Formula  Space group  System  Functional  Result
AuAg9In2  P4/mmm, no. 123  Al_In, substituted fraction x = 1/4  r2SCAN  cell length a 4.168 Å; unit-cell parameter c 12.26 Å; mean dopant–neighbour distance over the 12 closest atoms 2.894 Å; change in cell volume per atom -1.582 %
Cu2Ga2S3Se  C2, no. 5  Pd_Cu, Pd doping level: 12.5%  PBEsol  cell length a 12.01 Å; unit-cell parameter b 5.350 Å; unit-cell parameter c 5.411 Å; mean dopant–neighbour distance over the 4 closest atoms 2.389 Å; change in cell volume per atom 0.711 %
Mg4CdZnO6  P2/m, no. 10  -  r2SCAN  cell length a 5.277 Å; unit-cell parameter b 3.037 Å; unit-cell parameter c 7.509 Å
HfVS4  P2/m, no. 10  -  PBE+D3(BJ)  cell length a 5.584 Å; unit-cell parameter b 3.407 Å; unit-cell parameter c 5.920 Å; density ρ 5.274 g/cm^3; average distance from each atom to its closest neighbor 2.411 Å; mean interatomic distance between hafnium and its 6 nearest neighbouring atoms 2.504 Å